## HfMgZn4 in Pmma, 2 + 2 superlattice
PET-MAD-S 1.6 (machine-learned potential) results
formation energy: -0.23 eV per atom

## AgAlSeS in I212121, no. 24, superlattice, 1/1 stacking
PET-OMAD-S (machine-learned potential) results
formation energy: -0.66 eV per atom

## CaSrSi in Pnma, no. 62
LDA results
remark: doubtful: it includes the strain energy of another functional's geometry
formation energy: -0.41 eV per atom

## PdNiTe4 in P2/m, no. 10
PET-OMat-S (machine-learned potential) results
formation energy: -0.29 eV per atom

## Hg2Zn2Se2TeS in P3m1, 1 + 1 superlattice
rev-vdW-DF2 results
remark: doubtful: it includes the strain energy of another functional's geometry
formation energy: -0.37 eV per atom

## Zr2SSe3 in P-3m1
rVV10 results
formation energy: -1.25 eV per atom

## K2PtSeS in Pmmn, no. 59, superlattice, 2/2 stacking
PET-MAD-S 1.6 (machine-learned potential) results
formation energy: -1.11 eV per atom

## YbRbSSe in R3m, no. 160
MACE-MPA-0 (machine-learned potential) results
formation energy: -1.30 eV per atom

## HfTiB2 in Pmc21, no. 26
PET-MAD-S 1.6 (machine-learned potential) results
formation energy: -0.88 eV per atom

## HfTiZr2N4 in Pmm2, no. 25, superlattice, 2/2 stacking
MACE-MPA-0 (machine-learned potential) results
formation energy: -1.69 eV per atom

## Cu2Sb-type manganese aluminum germanide in P4/nmm, no. 129
PBEsol results
formation energy: -0.24 eV per atom

## HfSnO4 in P21/c
r2SCAN results
formation energy: -2.87 eV per atom

## SnSi2GeO8 in P-4m2, no. 115, superlattice, 2/2 stacking
LDA results
formation energy: -2.12 eV per atom

## IrNiCu2 in P3m1, no. 156
PET-OMat-S (machine-learned potential) results
formation energy: 0.07 eV per atom

## GST124 (GeSb2Te4), free-standing 2D crystal
PBE results
remark: doubtful: it includes the strain energy of another functional's geometry
formation energy: -0.10 eV per atom

## Mn2CoNiSi2 in P-6m2, no. 187, superlattice, 1/1 stacking
RPBE results
remark: doubtful: it includes the strain energy of another functional's geometry
formation energy: -0.35 eV per atom